According to r2SCAN+rVV10, Al0.75Sc0.25N:Mg (layered hexagonal, planarity enforced, Mg = 12.5% of cations, compensating V_N = 4.17% of N sites) (fully relaxed Al30Sc12Mg6N46 supercell, one special quasi-random structure) has an effective coordination number of nitrogen of 4.5 and a mean bond distance of N to its bonded neighbours of 2.001 angstrom. At the r2SCAN+rVV10 level, zinc blende Al0.75Sc0.25N with In on 8.33% of the cation sites (stress-free, one quasi-random Al32Sc12In4N48 cell) shows an effective coordination number of nitrogen of 3.8 and a mean bond distance of N to its bonded neighbours of 1.950 angstrom.